{"formula": "Pt4Sb4Ti3", "sg": "I-42m", "case": "evaluated at temperature T = 300 K", "xc": "r2SCAN", "upper cut-off frequency enclosing 50% of the integrated spectral thermal conductivity κ(ω) [cm⁻¹]": 45, "upper cut-off frequency enclosing 90% of the integrated spectral thermal conductivity κ(ω) [cm⁻¹]": 84}